Q: What does DFT (r2SCAN) give for the Ni(Ag) defect (next to 6 Al and 3 Y) in AlAgY (space group P31m) (1 in every 9 substituted)?
A: The unit-cell edge length a is 7.217 Å, the cell length c is 4.177 Å, the doped-site bond distance d_avg, averaged over the 9 nearest neighbours is 2.678 Å and the ΔV_atom/V_atom is -1.531 %.

Q: What does MS0 give for the (100) surface of Ti3Ge2 (space group P4/mbm) (6.7 Å film) (remark: doubtful: it includes the strain energy of another functional's geometry)?
A: The surface energy is 2.40 J/m2.